Task: estimate the PBEsol result for Na2MgBr2Cl2 in I4/mmm.
Answer: volume 26 Å3/atom

Q: What does PBEsol give for B20 CoSi (+3% biaxial strain parallel to (110))?
A: The volume is 11 Å3/atom.

Q: What does PBEsol+SOC give for ordered Cu4Sn0.5Ge0.5 in P422, tetragonal?
A: The density of states N(E) averaged over approximately EF ± 0.2 eV is 0.276 states/eV per atom.

Q: What does AM05 give for L12-ordered Pt3Co (-1% biaxial strain parallel to (110))?
A: The density of states N(E) averaged over approximately EF ± 0.2 eV is 1.338 states/eV per atom, the ⟨vF⟩ is 3.430 10⁵ m/s, the spin polarization P close to the Fermi level is -40.03 %, the highest spin moment of any atom is 1.873 μ_B, the total energy per atom referenced to zero strain is 4.259 meV per atom and the average in-plane normal stress (+ tensile, − compressive) is -4.820 GPa.
When unstrained Pt3Co (L1_2 ordered, Pm-3m) is measured, the ordered moment is 1.64 μB (for Co, bulk, chemically ordered, polarized neutron scattering).